First-principles data

With LDA, we obtain for GeSi5N8 in Pm (-3% biaxial strain parallel to (001)) a mean electron effective mass of 0.74 electron masses.